DFT results

Formula; System; Method; Remark; Result
(101) surface of α-cristobalite SiO₂ with 4.9 NH₂ groups per nm²; "band of the wag of NH2 bonded to Hf and Si (the lower in wavenumber of 2 such; one mode per cell) at the reacting site after the step N-H* + HfCl4 → N-HfCl3* + HCl, in-plane cell area of 1.6 nm²"; r2SCAN+rVV10; "not checked against measurements; one of several forms of this termination; the product may have lower forms"; surface-normal component of the infrared intensity per cell 11 km/mol
H-passivated Si(100)-2×1 surface made up of H–Si–Si–H dimers; "band of the wag of CH2 bonded to C and Si (mixed with the rock of CH3 bonded to C; one mode per cell) at the reacting site after the step Si-H* + Si(nPr)Cl3 → Si-Si(nPr)Cl2* + HCl, in-plane cell area of 1.2 nm²"; DFT (PBEsol); "not checked against measurements; the product may have lower forms; rough, from few k-points"; IR intensity per cell summed over both in-plane directions 1.0 km/mol